CH4N2O [Pnma] was studied in TASK, where its harmonic average of the effective mass of holes over crystal directions equals 2.828 m_0.
Within DFT-r2SCAN, LaHfNO2 [Pmma] is found to have a harmonic average of the effective mass of holes over crystal directions of 0.637 m_0.
Ba3As2S8 [P-3m1] ((0001) plane strained biaxially by -0.75%) was studied in BLYP, where its harmonic average of the effective mass of holes over crystal directions equals 0.747 m_0.
BAlN2 [Pca2_1] ((001) plane strained biaxially by +3%) was studied in DFT (LDA), where its harmonic average of the effective mass of holes over crystal directions equals 0.700 m_0.
Within rev-vdW-DF2, carbonyl sulfide [R3m] ((10-10) plane strained biaxially by +2%) (remark: doubtful) is found to have a harmonic average of the effective mass of holes over crystal directions of 3.682 m_0.
Cs2TeO2F4 [I4/mmm] was studied in HLE16 (remark: doubtful), where its harmonic average of the effective mass of holes over crystal directions equals 6.975 m_0.
Within DFT-PBEsol, ScGeNO2 [Imma] is found to have a harmonic average of the effective mass of holes over crystal directions of 0.677 m_0 and a median energy of optical transitions of 5.964 eV.
Within DFT-r2SCAN, KNaTl2Cl8 [I-4] (-3% uniaxial strain along [100], other dimensions held) (remark: doubtful) is found to have a harmonic average of the effective mass of holes over crystal directions of 2.062 m_0.